{"compound": "Cd₃Be₃SSe₅", "space_group": "P3m1", "system": "biaxially strained by -4.5% in the (0001) plane, cell otherwise fixed", "method": "PBE", "harmonic average of the effective mass of holes over crystal directions [m₀]": 0.388, "strain energy E_s [meV atom⁻¹]": 36.63, "average in-plane normal stress (+ tensile, − compressive) [GPa]": -6.350}
{"compound": "ZnSeCl", "space_group": "P2₁/m", "method": "PBE+D3(BJ)", "mean atomic volume [Å3/atom]": 21.8}